DFT results

freestanding HfO2 membrane with (010) faces and 6 cation layers, derived from the polar oIII polymorph (Pca2_1), polar axis c, 2×1 cell, bare, doped with 2 N for O and 1 O vacancy per 53 Å² cell, dopants in the outermost cation layer at the face with the higher vacuum level before doping by one-shot HSE06 on r²SCAN+rVV10 orbitals and geometries (remark: not checked against measurements; the k-mesh can miss a band edge) => ionisation energy (face with the higher vacuum level before doping) 8.31 eV, ionisation energy (face with the lower vacuum level before doping) 8.61 eV, electron affinity (face with the higher vacuum level before doping) 3.27 eV, electron affinity (face with the lower vacuum level before doping) 3.57 eV, theoretical band gap (counting any surface states) 5.0 eV
free-standing (001) slab of antipolar orthorhombic (Pbca) HfO2 with 6 cation layers, indexed on a 10.0 × 5.2 × 5.0 Å cell, bare, doped with 2 Gd for Hf and 1 O vacancy per 52 Å² cell, dopants in the middle layers by one-shot HSE06 on r²SCAN+rVV10 orbitals and geometries (remark: not checked against measurements; the k-mesh can miss a band edge; 4f levels left out) => ionisation energy (face with the higher vacuum level) 7.83 eV, ionisation energy (face with the lower vacuum level) 6.68 eV, electron affinity (face with the higher vacuum level) 2.99 eV, electron affinity (face with the lower vacuum level) 1.84 eV, theoretical band gap (counting any surface states) 4.8 eV